Calculated properties

Calculations on HfO₈Si₃ [Immm] with DFT (r2SCAN) (remark: doubtful: the cell and its end members may not have kept one structure) yield a mixing energy relative to HfO₂ and SiO₂ in the P42/mnm structure of 171.2 meV atom⁻¹.